First-principles data

* ligand substitution in aqueous medium ([TaO(OH)3(H2O)2] + H⁺ + NCS⁻ ⇄ [Ta(NCS)(OH)4(H2O)] + H2O), ligand, in any protonation state: thiocyanate: DLPNO-CCSD(T)/CBS//B3LYP-D4 plus ωB97M-V/SMD solvation with no outer waters and a literature proton hydration energy (remark: not checked against measurements, and ωB97M-V/SMD's mean absolute error on binding constants is 8.1 log units) log10 equilibrium constant (25 °C) 3.6
* the aqueous equilibrium [WO2(OH)2(H2O)2] + C9H7NO ⇌ [WO2(C9H6NO)(OH)(H2O)] + 2 H2O, ligand, in any protonation state: 8-hydroxyquinolinate: ωB97M-V/C-PCM//B3LYP-D4 with no outer waters (remark: not checked against measurements, and ωB97M-V/SMD's mean absolute error on binding constants is 8.1 log units) log10 equilibrium constant (25 °C) 8.6
* substitution step from [WOF3(H2O)2] + HF to [WF4(OH)(H2O)] + H2O in water: ωB97M-V/SMD//B3LYP-D4 with no outer waters (remark: not checked against measurements, and ωB97M-V/SMD's mean absolute error on binding constants is 8.1 log units) log10 equilibrium constant (25 °C) -2.3, ΔG°_rxn(25 °C) 12.9 kJ mol⁻¹
* [VO2Cl(H2O)3](aq) + H⁺(aq) + Cl⁻(aq) = [VOCl2(OH)(H2O)2](aq) + H2O: ωB97M-V/C-PCM//B3LYP-D4 with no outer waters and a literature proton hydration energy (remark: not checked against measurements, and ωB97M-V/SMD's mean absolute error on binding constants is 8.1 log units) log10 equilibrium constant (25 °C) -0.1